HSE06 (partly with r2SCAN force constants) + T-matrix and Boltzmann transport run on β-Si3N4 (P63/m), In on Si's site, charge -1, no free-carrier scattering, 1e20 defects/cm³, averaged over directions (remark: the same calculation in r2SCAN missed its lab check on dopants that give free carriers; the defect's scattering is probably a little low; may not be converged in the phonon mesh; this method makes the pure crystal's conductivity far too high) finished: increase in thermal resistivity at 300 K = 11 m K/kW